When a vacancy of W next to interstitial H in 2H-WS2 [P63/mmc] (2H polytype, at the measured lattice, charge -1, Cs symmetry, local vibrational mode: the 3rd highest of 3, a bend or wag of H across its bond to S) is calculated with r²SCAN (remark: the ground state's spin is unsure), the kinetic energy distribution (KED) fraction for the H atom in the defect is 0.95, the mode kinetic energy fraction on S at 1.35 Å from the defect's H is 0.04 and the angle between the c axis and the displacement of the defect H atom is 89 degrees.

We ran r2SCAN+rVV10 on RuCp2 adsorbed on bare β-Si3N4(10-10) (coverage 0.76 per nm², intact) and found that its Bader net charge on the adsorbed molecule or its fragments is 0.54 e and its adsorption-induced change in vacuum level, ΔE<sub>vac</sub> is -2.35 eV.

When the splitting of Al(C<sub>2</sub>H<sub>5</sub>)<sub>2</sub>* into Al(C<sub>2</sub>H<sub>5</sub>)* and C<sub>2</sub>H<sub>5</sub>* on the NiAl(100) surface with aluminum as the outermost layer is calculated with optB88-vdW//rev-vdW-DF2 (remark: this method puts whole depositions too far uphill), the reaction energy for separately adsorbed reactants and products is -0.87 eV.

When an O atom (bonded to 2 In and 2 Zn; 2.18 Å from the defect) at interstitial H (charge -1; as a hydroxyl; nearest metals Zn at 2.5 Å, In at 2.5 Å, Zn at 2.5 Å, Zn at 2.6 Å and In at 2.7 Å) in amorphous multicomponent oxide with In, Ga and Zn cations in a mole ratio of 2:1:3 is calculated with LAK on r2SCAN geometries (remark: such values missed their lab check; a learned potential made the glass; it may ionize in a larger cell; metals trap two of the electrons, and in HSE06 such forms are almost never as stable as charge +1), the ¹⁷O quadrupole coupling constant (C_Q) is 1.49 MHz.

When the etch step (*O)2SiF2 + Cl2(g) → (*O)SiClF2 + *OCl (Cl2 breaking the Si-O back bond; once the site has reacted with 1 HF) on a-SiO<sub>2</sub> (4.1 OH/nm²) (at the Si that starts bonded to F at 1.57, F at 1.58, O at 1.60 and O at 1.61 Å, whose 1.60 Å bond breaks, 1.45 nm² cell) is calculated with HSE06-D3(BJ)//r2SCAN+rVV10 with a ωB97M-V cluster correction (remark: not checked against measurements; one patch of a glass that a learned potential made; one site of one small amorphous model; the surface is metastable, as it has a lower form), the adsorption energy of the pre-reaction complex (negative if exothermic) is -0.47 eV and the reaction energy ΔE<sub>r</sub> (product relative to isolated reactants) is 1.15 eV.

We ran PBEsol on r2SCAN geometries on an extra Ir atom in organosilicate glass (SiCOH) with one methyl group to three Si (mean over cells' lowest sites) (remark: not checked against measurements; the glass is a bond-switching model) and found that its E(+/0) - E<sub>VBM</sub> is 2.41 eV and its acceptor ionization energy (0/−) is 3.46 eV.

When the reaction SiF<sub>3</sub>-OAl(OH)<sub>2</sub>(H<sub>2</sub>O) + H2O assisted by H<sub>3</sub>PO<sub>4</sub> (aqueous Si–O cleavage, Al silicate cluster model) (3 further explicit waters, etchant at 1 mol/L, associative path) is calculated with ωB97M-V/C-PCM//B3LYP-D4 (remark: this method missed its lab check; the change with temperature is unreliable; the metal has fewer neighbors than in many solids, so may react far more easily than its film; the metal may hold too few waters; forms with a further bridge, which can be much lower, were left out), the log10 of the Eyring rate constant per bond (s⁻¹) at 80 °C and 1 M etchant is 4.3 and the log10 of the Eyring rate constant per bond (s⁻¹) at 160 °C and 1 M etchant is 5.4.

We ran ωB97M-V//r2SCAN+rVV10 on the reaction O-H* + Zr(NMe2)4 → O-Zr(NMe2)3* + HNMe2 (first ligand exchange) on OH-terminated anatase TiO<sub>2</sub>(001) with 4.7 terminal OH groups per nm² (1.28 nm² cell) (remark: not checked against measurements; other bonds change too) and found that its reaction energy ΔE, separated reactants → separated products is -2.88 eV, its E(adsorbed products) − E(separated reactants), before desorption is -3.86 eV and its E<sub>des</sub> of the gaseous product is 0.98 eV.

We ran r²SCAN on Ge at the Hf position (GeHf) in ordered Hf<sub>0.5</sub>Zr<sub>0.5</sub>O<sub>2</sub> [Pc] (net spin 1 μB at charge -1 and 0 μB at charge -2) (remark: one charge is never the lowest (negative U); the host also self-traps holes; such energies were too low in their lab check) and found that its vertical PL energy, valence band hole captured by the defect at q = -2 is 1.74 eV and its E<sub>opt</sub> (vertical), hole photoionization to the valence band from charge -1 is 4.05 eV.

We ran PBEsol ΔSCF on r2SCAN geometries on Mg on Si's site next to S on C's site in 4H-SiC [P63mc] (4H polytype, charge 0, on the Si site with 4 C at 1.88 to 1.89 Å and the C site with 4 Si at 1.89 Å, atom: C with 3 Si at 1.81 to 1.83 Å and 1 Mg at 2.03 Å, 2.0 Å from the defect) (remark: such values missed their lab check) and found that its C 1s XPS chemical shift vs. the equivalent site in the defect-free crystal is -1.21 eV and its C 1s core-level binding energy shift relative to the average over C sites in the perfect crystal is -1.24 eV.

When C on O's site with added H near the interface of amorphous Al2O3 on amorphous InGa3Zn2O8 (5.9 Å into the amorphous InGa3Zn2O8 from interface 1) is calculated with HSE (remark: one site in one model), the M<sub>tot</sub> (spin) for charge state +3 is 0.00 μ_B.

We ran transition-state theory with Eckart tunneling on PW6B95-D3(BJ)//ωB97X-D3(BJ) on the gas-phase conversion of GeH<sub>2</sub>I<sub>2</sub> to GeHI<sub>3</sub> via protonolysis by HI with release of H<sub>2</sub> (remark: the same calculation in ωB97M-V missed its lab check on rates) and found that its log₁₀[k<sub>∞</sub>(100 °C)/(cm³ molec⁻¹ s⁻¹)] is -34.2, its log₁₀[k<sub>∞</sub>(200 °C)/(cm³ molec⁻¹ s⁻¹)] is -29.7, its log₁₀[k<sub>∞</sub>(300 °C)/(cm³ molec⁻¹ s⁻¹)] is -26.8 and its log₁₀[k<sub>∞</sub>(400 °C)/(cm³ molec⁻¹ s⁻¹)] is -24.7.

When BAs (space group F-43m) doped with Mg to 2.3×10²¹ cm⁻³ (6.25% substitution of B) (periodic array of neutral dopants, at the undoped r2SCAN lattice, site symmetry -43m) is calculated with r²SCAN (remark: not checked against measurements), the average bond length around Mg is 2.352 Å, the magnitude of the Mg off-centring from the lattice site is 0.00 Å and the average nearest-neighbor distance of the replaced atom in the undoped crystal is 2.072 Å.

We ran HSE on a defect pair of Zn at the Al position and Mg at the Al position (ZnAl–MgAl) in aluminum nitride AlN (charge 0, spin 1, about Cs symmetry, nucleus: Al with 4 N at 1.88 to 1.93 Å, 4.94 Å from the atom with the most spin) (remark: the isotropic part lacks core polarization) and found that its ²⁷Al isotropic hyperfine coupling constant is -10.1 MHz and its ²⁷Al anisotropic hyperfine constant b (A∥ = a + 2b) is 0.66 MHz.

We ran r²SCAN on an O atom (bonded to 2 Ga and 2 Zn at 1.88 to 2.16 Å) in gallium zinc oxide (amorphous, 2 Ga per 1 Zn) (defect-free, quenched sample 5) (remark: such values missed their lab check; a learned potential made the glass) and found that its ¹⁷O quadrupole coupling constant (C_Q) is 3.63 MHz and its electric-field-gradient (EFG) asymmetry η is 0.83.

We ran RPBE//rev-vdW-DF2 on the reaction CH3CH2OH* → CH3CH2O* + H* on Ir(111) precovered with 1.9 (EtCp) per nm² (1.61 nm² cell) (remark: any barrier to entering the layer is left out) and found that its transition-state energy relative to the gas-phase reactant is 1.02 eV.

When the reaction Co(CH3N(CH2)CH2CH2N(CH3)CH3)* → Co* + CH3N(CH2)CH2CH2N(CH3)CH3* on Al/Co-terminated CoAl(110) precovered with 2.2 I per nm² (0.91 nm² cell) is calculated with optB88-vdW//rev-vdW-DF2 (remark: this method puts whole depositions too far uphill), the reaction energy for separately adsorbed reactants and products is 0.53 eV.

When cation-codoped polar orthorhombic HfO<sub>2</sub> containing Mg (3.12% of cation sites) and Ta (6.25% of cation sites) (stress-free, one quasi-random Hf29Ta2MgO64 cell, single domain, axis 1 the long one and 3 along the polarization as counted from fluorite) is calculated with GGA-PBEsol (remark: not checked against measurements), the d<sub>33</sub> is -2.0 pm/V, the d<sub>31</sub> is -3.1 pm/V, the d<sub>32</sub> is -1.8 pm/V, the d<sub>15</sub> is -2.8 pm/V, the d<sub>24</sub> is 7.6 pm/V and the d<sub>33</sub>,f of a substrate-clamped film along the c axis is -3.51 pm/V.

We ran PW6B95-D3(BJ)//ωB97X-D3(BJ) on an intermediate complex in the ligand exchange NbHF<sub>4</sub> + BH<sub>3</sub> → NbH<sub>2</sub>F<sub>3</sub> + BH<sub>2</sub>F in the gas phase (singlet, with both the old and the new bonds) (remark: not checked against measurements) and found that its H − H(separated reactants) at 298 K is -75.2 kJ/mol.

When a near-interface Ge vacancy in GeO<sub>2</sub>/Ge(001) (5.1 Å into the Ge from interface 1, at a site bonded to 4 Ge) is calculated with HSE (remark: one site in one model; one charge is only metastable; not converged with the cell's size; this method missed its lab check), the unrelaxed charge transition level (-2 → -3, initial-state geometry) with respect to the valence band top of Ge is 0.93 eV, the energy gained by relaxing the defect in charge state -3 from the geometry of charge state -2 is 0.14 eV, the unrelaxed charge transition level (-3 → -2, initial-state geometry) with respect to the valence band top of Ge is 0.69 eV, the energy gained by relaxing the defect in charge state -2 from the geometry of charge state -3 is 0.10 eV and the configuration coordinate displacement ΔQ for the -2/-3 transition is 3.3 amu^½ Å.

When the transition state of the gas-phase ligand exchange Ru(acac)2(CO)2 + BH3 → RuH(acac)(CO)2 + BH2OC(CH3)(CHC(CH3)(O)) (singlet path, step 1 of 2; acac: acetylacetonate) is calculated with ωB97X-V, the Ru-O internuclear distance for the bond broken in going from reactants to products is 2.12 Å, the Mayer bond order of the Ru–O bond broken in the reaction is 0.52, the B-H internuclear distance for the bond broken in going from reactants to products is 1.24 Å, the Mayer bond order of the B–H bond broken in the reaction is 0.80, the Ru–H distance (bond formed in the reaction) is 2.24 Å and the Mayer bond order of the new Ru–H bond made by the reaction is 0.15.

We ran HSE on Ca at the Sn position (CaSn) in rutile SnO<sub>2</sub> [P4<sub>2</sub>/mnm] (charge +1, spin 3/2, about Cs symmetry, nucleus: Sn with 6 O at 2.00 to 2.13 Å, 2.13 Å from the atom with the most spin) (remark: the ground state is unsure) and found that its Voronoi spin population of the atom is -0.006 electrons, its local s-channel spin population (PAW-sphere projection) is -0.004 electrons, its atomic p spin population ρ<sub>p</sub> (PAW sphere) is -0.007 electrons, its d-projected spin magnetization within the atom's PAW sphere is -0.002 electrons and its N<sub>f</sub>↑ − N<sub>f</sub>↓ in the atom's PAW sphere is 0.001 electrons.

When Pt at the Sc position (PtSc) in ordered Sc<sub>0.125</sub>Al<sub>0.875</sub>N [Cm] (an ordered alloy) is calculated with r²SCAN, the Bader charge of the Pt atom in charge state -3 is -0.67 e.

We ran r²SCAN on an O atom (bonded to 2 In, 1 Ga and 1 Zn; 2.90 Å from the defect) at an O vacancy holding two H (charge 0; as two H on metals; the missing O was bonded to 1 In, 2 Ga and 1 Zn; nearest metals Ga at 1.7 Å, Zn at 1.8 Å, In at 2.2 Å, Ga at 3.1 Å and In at 3.7 Å) in amorphous In-Ga-Zn oxide (In:Ga:Zn = 2:1:1) (remark: not checked against measurements; a learned potential made the glass; with the core hole its sign may differ) and found that its initial-state O 1s core-level binding energy shift relative to the O average in the defect-free film is 0.35 eV and its initial-state chemical shift of the O 1s XPS binding energy from the same atom's defect-free value is 0.30 eV.

When the reaction Hf(NH3)F2* → HfF2* + NH3* on Hf/N-terminated HfN(100) is calculated with harmonic transition-state theory on rev-vdW-DF2 (remark: this method missed its lab check on barriers), the base-10 logarithm of the forward reaction rate constant in s⁻¹ at 200 °C is 3.3, the base-10 logarithm of the forward reaction rate constant in s⁻¹ at 300 °C is 4.9, the base-10 logarithm of the forward reaction rate constant in s⁻¹ at 400 °C is 6.1 and the log10 of the reverse rate constant in s⁻¹ at 300 °C, per site at unit coverages is 5.8.

We ran r2SCAN on PBEsol geometries on cobalt atoms randomly occupying silicon lattice sites in cobalt silicide Co<sub>2</sub>Si [Pnma] (6.2 per 100 lattice sites, or 19% of the Si sites, begun with parallel moments) (remark: any ferromagnetism of this host is weak, and may not be real; this functional tends to overestimate metals' moments) and found that its site-averaged absolute magnetic moment is 0.84 μ_B and its max. abs. site magnetic moment is 2.04 μ_B.

When a defect pair of Y at the Hf position and B at the Si position (YHf–BSi) in HfSiO<sub>4</sub> [I4<sub>1</sub>/amd] (charge -1, spin 1/2, about Cs symmetry, nucleus: Y with 8 O at 2.22 to 2.44 Å, part of the defect, 2.44 Å from the atom with the most spin) is calculated with PBEsol on HSE06 geometries, the Voronoi spin population of the atom is 0.011 electrons.

When the reaction SiH2Cl* → SiH2* + Cl* (decomposition of an adsorbed fragment; the group's Cl moves to a surface Si atom that is three or more bonds from its site, and its Si atom bonds to a surface Si atom that is two bonds from its site) at the two atoms of one dimer (Si-SiH2Cl and Si-Cl) on otherwise adsorbate-free Si(001) 2×1 surface with one Ge atom in the subsurface directly under the adsorption site (2.36 nm² cell) is calculated with HSE06-D3(BJ)//r2SCAN+rVV10 (remark: not checked against measurements; a state with two lone dangling bonds may have a lower, spin-polarized form; the reference surface relaxed to a lower form), the energy change of the reaction is -0.51 eV.

We ran HSE06 ΔSCF on an N atom (bonded to 1 Si at 1.78 Å and 3 Ga at 1.89 to 1.99 Å; 1.9 Å from the defect's centre; 0.9 Å into the GaN from the interface) at a Ga dangling bond (backed by three N) (charge +1; 1.0 Å into the GaN from the interface) in a stack of SiO<sub>2</sub>/GaN(1-100) stack (remark: atoms' shifts narrowly missed their lab check; one small model of the interface) and found that its N 1s core-level shift relative to the same atom in the defect-free structure is 1.12 eV.

We ran LDA on Sr-doped m-Hf<sub>0.5</sub>Zr<sub>0.5</sub>O<sub>2</sub> (P21/c), 6.25 cat% Sr, with 3.12% compensating O vacancies (clamped to the polar phase's (001) plane at 0% biaxial strain, in its own lowest orientation, one quasi-random Hf15Zr15Sr2O62 cell) (remark: not checked against measurements) and found that its energy relative to the polar orthorhombic Pca2_1 film is -14.3 meV per formula unit.

When an ordered monolayer of the carboxylic acid C12H25NO2 (R-COOH → RCOO* + ½ H2, R = 11-aminoundecyl) on unmodified rhodium (111) (4.6 molecules per nm², 2 per cell) is calculated with r2SCAN+rVV10 on rev-vdW-DF2 geometries (remark: not checked against measurements), the SAM formation energy per molecule vs the unfunctionalized surface and gas-phase precursor (negative if exothermic) is -2.01 eV and the φ (uncoated substrate) is 5.25 eV.

We ran RPBE//rev-vdW-DF2 on the reaction AlH(CH3)2* → AlH(CH3)* + CH3* on Al-terminated γ-TiAl(110) precovered with 10.2 CH3 per nm² (1.37 nm² cell) (remark: the layer has a lower arrangement that the search missed; the surface itself rearranges; the layer rearranges into a higher form than its reference, and a lower one may exist; may include a further rebuilding of the surface; it binds differently on the clean surface; the clean surface's value is doubtful) and found that its change in transition-state energy from the clean surface, with both energies relative to the gas is 4.43 eV.